Simulation summary

According to revPBE, B substituting for Al (B_Al) in γ-titanium aluminide (with 25% boron) has a mean density of states in a window of roughly ±0.4 eV centred on EF of 0.812 states/eV per atom. According to LDA, the (10-10) surface of CoPd in No. 164 (9.1 Å thick film) has a specific surface energy of 2.07 J m-2. According to PBEsol, a neutral Na vacancy (next to 6 Cl) in Na3Cl2Br in P-6m2 (24-atom cell) (remark: doubtful) has a total magnetization of the cell of 0.001 μ_B and a largest single-site spin moment (m_max) of 0.000 μ_B. According to LDA, Fe3RuZn2Ge2 in No. 107 has a total magnetic moment per atom of 0.36 μ_B/atom. At the PBE level, CsRbBr2 in No. 123 shows an a of 4.291 Å, a unit cell dimension c of 8.603 Å, a mass per unit volume of 3.964 g/cc, an average nearest-neighbor distance of 3.697 Å and an average bond length from Cs to its 8 closest atoms of 3.767 Å. According to rev-vdW-DF2, Ni2P2S3Te3 in No. 8 has an a of 6.209 Å, a b-axis length of 11.29 Å, a unit cell dimension c of 6.587 Å, a mass per unit volume of 4.929 g/cc, an average nearest-neighbor distance of 2.246 Å and a cell angle beta (conventional cell) of 106.1 deg. At the PBEsol level, Hf5VC2N4 in Cm shows a mean density of states in a window of roughly ±0.4 eV centred on EF of 0.315 states/eV per atom, a spin polarization around the Fermi energy of 7.76 % and a largest single-site spin moment (m_max) of 0.771 μ_B. At the PBEsol level, tungsten digermanide (WGe2) in No. 139 shows an a of 3.306 Å and a unit cell dimension c of 8.197 Å. In experiments on it, a = 3.32, c = 8.192 Å (β, MoSi2 type, synthesised at high pressure). At the PBE level, a 2D form of TiSn2Se6 shows a mean density of states in a window of roughly ±0.4 eV centred on EF of 0.244 states/eV per atom. According to r2SCAN, KNa3Te2O6 in No. 147 has a heat of formation of -1.62 eV per atom. According to vdW-DF-cx, a 2D form of WMoTe4 in No. 8 (N = 2 layers) (remark: doubtful) has a hole effective mass mh* harmonically averaged over directions of 0.553 m_e. According to PBE, the (10-10) surface of Al6C3SeS2 in P31m (5.2 Å film) has an electron affinity of 3.53 eV. At the WC level, Li2AlGaTe4 in No. 82 (remark: doubtful: it includes the strain energy of another functional's geometry) shows an enthalpy of mixing ΔH_mix from the I-42d end members LiGaTe2 and LiAlTe2 of 0.736 meV per atom. According to PBEsol, N substituting for O in IrO2 in P42/mnm (1 in 16) has a substitutional energy of 1.71 eV. At the PET-OMAD-S+D3(BJ) (machine-learned potential) level, the (0 0 1) surface of cesium triiodide (CsI3) in No. 62 (10.5 Å thick film) shows a specific surface energy of 0.25 J m-2. At the MACE-MPA-0 (machine-learned potential) level, TlAg3Se2 in No. 12 shows a shear modulus (VRH average) of 8.70 GPa, an E_VRH of 23.88 GPa, a Γ-point frequency of the computational cell's topmost phonon branch of 160.5 cm-1, a Poisson's ratio (Hill) of 0.373, a speed of sound (longitudinal, polycrystalline) of 2.371 km s⁻¹ and a polycrystalline transverse sound velocity of 1.068 km s⁻¹.